DFT results

[rev-vdW-DF2] W(NtBu)2(NMe2)2 adsorbed on bare W(110), undissociated, 0.67 molecules/nm² (remark: partly dissociated, with a bond stretched by over 18%; at best metastable, as a reacted form is lower in r2SCAN+rVV10): shortest adsorbate W–surface W bond length = 2.67 Å